Computed values

We ran r2SCAN+rVV10 on delafossite PtCoO2(01-12) deposited on half-Heusler TaRuSb(110) (remark: this method failed a lab check: work of separation) and found that its work of separation is 3.04 J/m².

When Fd-3m ZnGa2O4(111) on I41/amd YPO4(110) is calculated with r2SCAN+rVV10 with HSE06 band edges, the valence offset (film less substrate) is 1.38 eV and the conduction offset (film less substrate) is -2.08 eV.